| Formula | Case | Functional | Remark | Result |
|---|---|---|---|---|
| SiHCl3* dissociating to SiHCl2* + Cl* on Co/Si-terminated CoSi(100) at 3.2 Me-amd/nm² | 1.56 nm² cell, Me-amd: N,N'-dimethylacetamidinate | harmonic transition-state theory on RPBE//rev-vdW-DF2 | the layer has a lower arrangement that the search missed; the barrier may be too low, as DFT didn't follow the whole path | log10 of the forward rate constant in s⁻¹ (200 °C) 0.3; log10 of the forward rate constant in s⁻¹ (300 °C) 2.4; log10 of the forward rate constant in s⁻¹ (400 °C) 3.9; log10 of the reaction probability per collision from the gas (300 °C, if the layer doesn't block it) -14.4 |
| reaction Ni(CH2CHCH2)(Cp)* → Ni(Cp)* + CH2CHCH2* on Al/Ni-terminated NiAl(110) precovered with 22.4 Ni per nm² | slab cell with a surface area of 0.94 nm² | harmonic transition-state theory on rev-vdW-DF2 | this method missed its lab check on clean surfaces' barriers; the surface itself rearranges; the program warned about an electronic state; an adsorbate's ring lies on the surface, and has nearly left its metal; an adsorbed state may be short-lived; the layer rearranges into a higher form than its reference, and a lower one may exist; only an estimate, as no saddle converged; may be too fast, as any rise to the separated fragments isn't counted | log10 of the forward rate constant in s⁻¹ (200 °C) 11.2; log10 of the forward rate constant in s⁻¹ (300 °C) 11.5; log10 of the forward rate constant in s⁻¹ (400 °C) 11.7 |
| formation of N(CH3)2* and NH2* from (CH3)2NNH2* on iridium (111) precovered with CO at an areal density of 7.8 × 10¹⁴ cm⁻² | slab cell with a surface area of 1.03 nm² | harmonic transition-state theory on r2SCAN+rVV10//rev-vdW-DF2 | the same calculation in rev-vdW-DF2 missed its lab check on clean surfaces' barriers; the layer rearranges into a higher form than its reference, and a lower one may exist; may be too fast, as any rise to the separated fragments isn't counted | log10 of the forward rate constant in s⁻¹ (200 °C) 6.6; log10 of the forward rate constant in s⁻¹ (300 °C) 7.9; log10 of the forward rate constant in s⁻¹ (400 °C) 8.8 |
| surface reaction Si3H8(ads) + Br(ads) → SiH3SiH2SiH2(ads) + HBr(ads) on Si-terminated HfSi(210) (lattice parameters b < c < a) | - | harmonic transition-state theory on r2SCAN+rVV10//rev-vdW-DF2 | the same calculation in rev-vdW-DF2 missed its lab check on barriers; an adsorbate has partly split; close to its periodic image, so may depend on the cell's size; a much lower path may exist; the path's real top is probably higher; only an estimate, as no saddle converged | log10 of the forward rate constant in s⁻¹ (200 °C, per site at unit coverages) -15.2; log10 of the forward rate constant in s⁻¹ (300 °C, per site at unit coverages) -10.0; log10 of the forward rate constant in s⁻¹ (400 °C, per site at unit coverages) -6.3; log10 of the backward rate constant in s⁻¹ (300 °C, per site at unit coverages) 0.8 |
| reaction Rh(acac)(cod)* → Rh(cod)* + acac* on Rh(111) precovered with 2.5 CH3 per nm² | 1.57 nm² cell, acac: acetylacetonate, cod: 1,5-cyclooctadiene | harmonic transition-state theory on rev-vdW-DF2 | this method missed its lab check on clean surfaces' barriers; the layer rearranges into a higher form than its reference, and a lower one may exist; the search may have missed a lower arrangement of the layer; DFT didn't follow the whole path; may be too fast, as any rise to the separated fragments isn't counted | log10 of the forward rate constant in s⁻¹ (200 °C) 8.3; log10 of the forward rate constant in s⁻¹ (300 °C) 9.2; log10 of the forward rate constant in s⁻¹ (400 °C) 9.9 |
| the reaction Ru(CH2CHCHCH2)(PhEt)* → Ru(cyclo[C(CH2CH2)CHCHCHCHCH])(CH2CHCHCH2)* + H* on Ru(10-15) precovered with 5.9 NH per nm² | 1.69 nm² cell, PhEt: ethylbenzene | harmonic transition-state theory on r2SCAN+rVV10//rev-vdW-DF2 | the same calculation in rev-vdW-DF2 missed its lab check on clean surfaces' barriers; the layer rearranges into a higher form than its reference, and a lower one may exist; the barrier may be far too high, as the path may not begin at the reactant's lowest pose; the search may have missed a lower arrangement of the layer; may be too fast, as any rise to the separated fragments isn't counted | log10 of the forward rate constant in s⁻¹ (200 °C) 4.4; log10 of the forward rate constant in s⁻¹ (300 °C) 5.7; log10 of the forward rate constant in s⁻¹ (400 °C) 6.7 |
| reaction Ni(cyclo[CCHCHCHCH])* → Ni* + cyclo[CCHCHCHCH]* on Ni/Si-terminated NiSi(010) (axes b < a < c) | - | harmonic transition-state theory on optB88-vdW//rev-vdW-DF2 | the same calculation in rev-vdW-DF2 missed its lab check on barriers; the saddle has no imaginary mode on a rigid slab | log10 of the forward rate constant in s⁻¹ (200 °C) 8.4; log10 of the forward rate constant in s⁻¹ (300 °C) 9.2; log10 of the forward rate constant in s⁻¹ (400 °C) 9.7; log10 of the backward rate constant in s⁻¹ (300 °C, per site at unit coverages) 7.9 |
| formation of SiHCl* and H* from adsorbed SiH2Cl on (010)-oriented ScSi with Sc/Si surface termination (Miller indices for c < a < b) | - | harmonic transition-state theory on optB88-vdW//rev-vdW-DF2 | the same calculation in rev-vdW-DF2 missed its lab check on barriers; the barrier may be far too high, as the top wasn't joined to the reactant; no saddle, as the path falls straight to the products | log10 of the forward rate constant in s⁻¹ (200 °C) 7.2; log10 of the forward rate constant in s⁻¹ (300 °C) 8.1; log10 of the forward rate constant in s⁻¹ (400 °C) 8.7 |
| Al(CH3)3* → Al(CH3)2* + CH3* on F-precovered, Al-terminated RuAl(100) (14.9 F/nm²) | slab cell with a surface area of 1.07 nm² | harmonic transition-state theory on r2SCAN+rVV10//rev-vdW-DF2 | the same calculation in rev-vdW-DF2 missed its lab check on clean surfaces' barriers; the surface itself rearranges | log10 of the forward rate constant in s⁻¹ (200 °C) 5.6; log10 of the forward rate constant in s⁻¹ (300 °C) 6.6; log10 of the forward rate constant in s⁻¹ (400 °C) 7.3; log10 of the backward rate constant in s⁻¹ (300 °C, per site at unit coverages) 2.2 |
| splitting of CH3N(CH3)CH2CH2N(CH2)CH2* into CH3N(CH3)CH2CH2NCH2* + CH2* on the mixed cobalt/silicon-terminated CoSi2(110) surface | - | harmonic transition-state theory on optB88-vdW//rev-vdW-DF2 | the same calculation in rev-vdW-DF2 missed its lab check on barriers | log10 of the forward rate constant in s⁻¹ (200 °C) 8.0; log10 of the forward rate constant in s⁻¹ (300 °C) 9.0; log10 of the forward rate constant in s⁻¹ (400 °C) 9.7; log10 of the backward rate constant in s⁻¹ (300 °C, per site at unit coverages) -2.1 |
| surface reaction Ta(NH)F5(a) → Ta(NH)F4(a) + F(a) on the N termination of ε-TaN(10-11) | - | harmonic transition-state theory on optB88-vdW//rev-vdW-DF2 | the same calculation in rev-vdW-DF2 missed its lab check on barriers | log10 of the forward rate constant in s⁻¹ (200 °C) 12.1; log10 of the forward rate constant in s⁻¹ (300 °C) 12.3; log10 of the forward rate constant in s⁻¹ (400 °C) 12.3; log10 of the backward rate constant in s⁻¹ (300 °C, per site at unit coverages) 1.1 |
| reaction Al(N(CH3)2)(Me-amd)* → Al(N(CH3)2)* + Me-amd* on Al/Cu-terminated η2-CuAl(001) (axes b < c < a) | Me-amd: N,N'-dimethylacetamidinate | harmonic transition-state theory on rev-vdW-DF2 | this method missed its lab check on barriers; the saddle has no imaginary mode on a rigid slab; DFT didn't follow the whole path | log10 of the forward rate constant in s⁻¹ (200 °C) 0.1; log10 of the forward rate constant in s⁻¹ (300 °C) 2.2; log10 of the forward rate constant in s⁻¹ (400 °C) 3.7; log10 of the backward rate constant in s⁻¹ (300 °C, per site at unit coverages) 0.2 |
| SiH4* → SiH3* + H* on W-precovered, Si-terminated tetragonal WSi2(112) (18.5 W/nm²) | slab cell with a surface area of 1.24 nm² | harmonic transition-state theory on r2SCAN+rVV10//rev-vdW-DF2 | the same calculation in rev-vdW-DF2 missed its lab check on clean surfaces' barriers; an adsorbed state may be short-lived; it may split as it lands; the surface itself rearranges; the layer rearranges into a higher form than its reference, and a lower one may exist; the layer is metastable; only an estimate, as no saddle converged | log10 of the forward rate constant in s⁻¹ (200 °C) 9.1; log10 of the forward rate constant in s⁻¹ (300 °C) 9.7; log10 of the forward rate constant in s⁻¹ (400 °C) 10.2 |
| reaction Ni(CH2CHCH2)2* → Ni(CH2CHCH2)* + CH2CHCH2* on Ni-terminated δ-Ni2Si(100) (axes b < a < c) precovered with 6.7 CH3 per nm² | slab cell with a surface area of 1.05 nm² | harmonic transition-state theory on rev-vdW-DF2 | this method missed its lab check on clean surfaces' barriers; the layer rearranges into a higher form than its reference, and a lower one may exist; DFT didn't follow the whole path; may be too fast, as any rise to the separated fragments isn't counted | log10 of the forward rate constant in s⁻¹ (200 °C) -5.6; log10 of the forward rate constant in s⁻¹ (300 °C) -2.7; log10 of the forward rate constant in s⁻¹ (400 °C) -0.7; log10 of the reaction probability per collision from the gas (300 °C, if the layer doesn't block it) -15.4 |
| Pt(CH2CHCH2)(CH2CHCH)* dissociation into Pt(CH2CHCH2)* and CH2CHCH* on Pt(111) | - | harmonic transition-state theory on r2SCAN+rVV10//rev-vdW-DF2 | the same calculation in rev-vdW-DF2 missed its lab check on barriers | log10 of the forward rate constant in s⁻¹ (200 °C) 9.1; log10 of the forward rate constant in s⁻¹ (300 °C) 9.7; log10 of the forward rate constant in s⁻¹ (400 °C) 10.2; log10 of the backward rate constant in s⁻¹ (300 °C, per site at unit coverages) 8.8 |
| the reaction Mo((CH3)3CN)2(N(CH3)2)2* → Mo((CH3)3CN)2(CH3NCH2)(N(CH3)2)* + H* on Mo(321) precovered with 5.4 Si per nm² | 1.67 nm² cell | harmonic transition-state theory on r2SCAN+rVV10//rev-vdW-DF2 | the same calculation in rev-vdW-DF2 missed its lab check on clean surfaces' barriers; may be too fast, as any rise to the separated fragments isn't counted | log10 of the forward rate constant in s⁻¹ (200 °C) 8.5; log10 of the forward rate constant in s⁻¹ (300 °C) 9.4; log10 of the forward rate constant in s⁻¹ (400 °C) 10.1; log10 of the reaction probability per collision from the gas (300 °C) 0.0 |
| surface reaction AlH3* + NiCl2* ⟶ AlH3Cl* + NiCl* on the Al-terminated Ni2Al3(10-11) slab | - | harmonic transition-state theory on RPBE//rev-vdW-DF2 | - | log10 of the forward rate constant in s⁻¹ (200 °C, per site at unit coverages) 6.6; log10 of the forward rate constant in s⁻¹ (300 °C, per site at unit coverages) 7.7; log10 of the forward rate constant in s⁻¹ (400 °C, per site at unit coverages) 8.5; log10 of the backward rate constant in s⁻¹ (300 °C, per site at unit coverages) 6.4 |
| bond-breaking step that turns adsorbed Hf(NH3)Br4 into adsorbed Hf(NH2)Br4 plus hydrogen adatom on Hf/N-terminated HfN(100) | - | harmonic transition-state theory on rev-vdW-DF2 | this method missed its lab check on barriers; a much lower path may exist | log10 of the forward rate constant in s⁻¹ (200 °C) -4.2; log10 of the forward rate constant in s⁻¹ (300 °C) -1.3; log10 of the forward rate constant in s⁻¹ (400 °C) 0.7; log10 of the backward rate constant in s⁻¹ (300 °C, per site at unit coverages) -6.5 |
| splitting of surface-bound SiF3N(CH3)2 into surface-bound SiF2N(CH3)2 and one fluorine adatom on the silicon/titanium-terminated (131) face of C54 TiSi2 (a-axis shortest, c-axis longest) | - | harmonic transition-state theory on r2SCAN+rVV10//rev-vdW-DF2 | the same calculation in rev-vdW-DF2 missed its lab check on barriers; DFT didn't follow the whole path | log10 of the forward rate constant in s⁻¹ (200 °C) 9.7; log10 of the forward rate constant in s⁻¹ (300 °C) 10.1; log10 of the forward rate constant in s⁻¹ (400 °C) 10.4; log10 of the backward rate constant in s⁻¹ (300 °C, per site at unit coverages) -3.0; log10 of the reaction probability per collision from the gas (300 °C) 0.0 |
| CC(O)CC(CF3)O* → CCCC(CF3)O* + O* step on a θ-CuAl2(101) slab with mixed Al/Cu termination | - | harmonic transition-state theory on RPBE//rev-vdW-DF2 | the surface itself rearranges | log10 of the forward rate constant in s⁻¹ (200 °C) 4.2; log10 of the forward rate constant in s⁻¹ (300 °C) 5.9; log10 of the forward rate constant in s⁻¹ (400 °C) 7.0; log10 of the backward rate constant in s⁻¹ (300 °C, per site at unit coverages) -1.7 |
| reaction Al(C2H5)2(Cp)* → Al(C2H5)2* + (Cp)* on Al-terminated D023-ZrAl3(110) | - | harmonic transition-state theory on optB88-vdW//rev-vdW-DF2 | the same calculation in rev-vdW-DF2 missed its lab check on barriers; a reactant or product has no intact minimum | log10 of the forward rate constant in s⁻¹ (200 °C) 9.1; log10 of the forward rate constant in s⁻¹ (300 °C) 9.9; log10 of the forward rate constant in s⁻¹ (400 °C) 10.4; log10 of the reaction probability per collision from the gas (300 °C) 0.0 |
| elementary reaction MoBr4(ads) + SiI3(ads) → MoBr3(ads) + SiBrI3(ads) on Mo/Si-terminated tetr-MoSi2(110) | - | harmonic transition-state theory on rev-vdW-DF2 | this method missed its lab check on barriers | log10 of the forward rate constant in s⁻¹ (200 °C, per site at unit coverages) 0.5; log10 of the forward rate constant in s⁻¹ (300 °C, per site at unit coverages) 2.7; log10 of the forward rate constant in s⁻¹ (400 °C, per site at unit coverages) 4.2; log10 of the backward rate constant in s⁻¹ (300 °C, per site at unit coverages) 11.4 |